Computed values

Crystal; Space group; Theory; Result
Hg4Te2SeS; I-42m; r2SCAN+rVV10; "density ρ 7.85 g cm⁻³; decomposition energy (negative if stable) 37 meV/atom; cohesion energy 1.89 eV/atom; total DOS at the Fermi energy 0.01 per eV per atom"
Zr5Pt3; P63/mcm; r2SCAN; "density ρ 10.87 g cm⁻³; decomposition energy (negative if stable) 17 meV/atom; cohesion energy 6.58 eV/atom; total DOS at the Fermi energy 0.97 per eV per atom"
Tm6Ni2Sn; Immm; r2SCAN; "density ρ 9.63 g cm⁻³; total DOS at the Fermi energy 0.73 per eV per atom"
HfZrMo4; F-43m; r2SCAN; "density ρ 10.02 g cm⁻³; decomposition energy (negative if stable) 1 meV/atom; cohesion energy 5.91 eV/atom; total DOS at the Fermi energy 0.49 per eV per atom"
Cd6PdO8; Fm-3m; r2SCAN; "density ρ 7.47 g cm⁻³; decomposition energy (negative if stable) -2 meV/atom; cohesion energy 3.35 eV/atom"
CuMg2GaS4; Pmn21; r2SCAN; "density ρ 3.12 g cm⁻³; decomposition energy (negative if stable) 35 meV/atom; cohesion energy 3.91 eV/atom"
V2BC; Cmcm; PBEsol; "density ρ 5.79 g cm⁻³; decomposition energy (negative if stable) 43 meV/atom; total DOS at the Fermi energy 0.51 per eV per atom"
La5N4Cl; C2/m; vdW-DF3-opt2; "density ρ 6.70 g cm⁻³; decomposition energy (negative if stable) 20 meV/atom; total DOS at the Fermi energy 0.30 per eV per atom"